We ran DFT (r2SCAN) on an O vacancy with one H 2.3 Å away (charge 0; as H on metal; the missing O was bonded to 1 Ga and 2 Zn; the metals nearest to the vacant site are Ga at 1.6 Å, Zn at 2.0 Å, Zn at 2.7 Å, Ga at 3.0 Å and Ga at 3.7 Å) in amorphous InGaZnO4 of low density (5.53 g/cm³) (remark: not checked against measurements; a learned potential made the glass; the structure isn't a minimum in HSE06; it may ionize in a larger cell; this form is never the stable one in HSE06) and found that its root-mean-square width of the entire electron spin resonance spectrum arising from indium, gallium and hydrogen hyperfine interactions is 95.5 mT, its standard deviation of the full EPR spectrum due to In, Ga and H hyperfine splittings excluding the largest-contributing nucleus is 9.4 mT and its effective fraction of the ~170-atom cell over which the spin is delocalised (participation ratio) is 0.037.